{"compound": "bond scission of adsorbed CHCHCC(C)O that gives CCHCC(C)O* and H* on iridium (211)", "method": "harmonic transition-state theory on RPBE//rev-vdW-DF2", "log10 k_fwd (s⁻¹) at 200 °C": 4.8, "log10 k_fwd (s⁻¹) at 300 °C": 6.3, "log10 k_fwd (s⁻¹) at 400 °C": 7.3, "log₁₀(k_−1/s⁻¹), reverse step, per site with θ = 1 for each reacting adsorbate, T = 300 °C": 6.9}
{"compound": "AlH(Me-amd)* → AlH* + Me-amd* over Rh(111)", "system": "Me-amd: N,N'-dimethylacetamidinate", "method": "harmonic transition-state theory on r²SCAN+rVV10//rev-vdW-DF2", "remark": "the same calculation in rev-vdW-DF2 missed its lab check on barriers; DFT didn't follow the whole path; the slab's lower magnetic state isn't used", "log10 k_fwd (s⁻¹) at 200 °C": 2.5, "log10 k_fwd (s⁻¹) at 300 °C": 3.9, "log10 k_fwd (s⁻¹) at 400 °C": 4.9, "log₁₀(k_−1/s⁻¹), reverse step, per site with θ = 1 for each reacting adsorbate, T = 300 °C": 11.5}